Computed values

| crystal | system | theory | remark | result |
|---|---|---|---|---|
| atomic F adsorbed on α-cristobalite SiO2(101) with 4.9 OCH3 per nm² | coverage 0.61 per nm² | rev-vdW-DF2//r2SCAN+rVV10 | not checked against measurements; distant slab atoms move, so it may depend on the cell's size; at best metastable, as a reacted form is lower in r2SCAN+rVV10 | adsorption energy (negative if bound) -1.65 eV; adsorption energy relative to ½ F₂ -0.47 eV |
| AlMe3 adsorbed on Si(100)-(2×1), with one Cl on each dimer atom | coverage 0.85 per nm², intact | HSE06-D3//r2SCAN+rVV10 | not checked against measurements; counts from the monomer, though the vapour can be largely dimers; at best metastable, as a reacted form is lower in r2SCAN+rVV10 | adsorption energy (negative if bound) -0.43 eV |
| EtSH adsorbed on hydroxylated α-Al2O3(0001), with 15.3 bridging OH per nm² | coverage 0.73 per nm², intact | ωB97M-V//r2SCAN+rVV10 | not checked against measurements | adsorption energy (negative if bound) -0.55 eV |